YMoN3 in Ama2, neutral Mo vacancy, 30-atom cell; r²SCAN; mean outward shift of the defect site's first shell of neighbours: 0.068 Å; largest shift of a host atom: 1.530 Å
CuNiLaSi2, slab cut parallel to the (100) plane, film thickness ~8 Å, plane indexed on the ordered lattice; PBEsol+DMFT; calculated band gap: 0.00 eV
Sn2Pb3MgS6 in P3m1, Ge replacing Pb (GePb) (site 1 of 3), on 1 of 9 sublattice sites; r²SCAN+SOC; substitution energy: 0.71 eV
Ga4CuIr3Sr2 in P-4m2, neutral H interstitial (H_i), 30 atoms per supercell; HSEsol; density of states within about 0.4 eV of the Fermi level: 0.363 states/eV per atom